Simulation summary

r2SCAN meta-GGA run on IrSi (Pnma), interstitial Ir (remark: not checked against measurements; the perfect crystal would probably distort at 0 K; a lower path may exist; the crystal distorts easily, so it may depend on the cell) finished: migration volume along c = 2.0 Å^3, harmonic TST attempt frequency (Vineyard) for hops along c = 42 THz, absolute value of the imaginary vibrational frequency at the transition state for the jump along the c axis = 2.0 THz
r2SCAN meta-GGA run on TiSi₂ (Cmcm), Si self-interstitial (remark: not checked against measurements) finished: ΔV_m along a = 3.5 Å^3, attempt frequency for hops along the a axis (Vineyard theory) = 4.0 THz, imaginary mode frequency at the transition state (absolute value), hop along a = 3.9 THz